DFT results

Sn2PtSe6 (R-3) by PET-OMat-S (machine-learned potential) (remark: doubtful: it includes the strain energy of another functional's geometry) → excess enthalpy over a mechanical mixture of P-3m1 PtSe2 and P-3m1 SnSe2 -31.20 meV per atom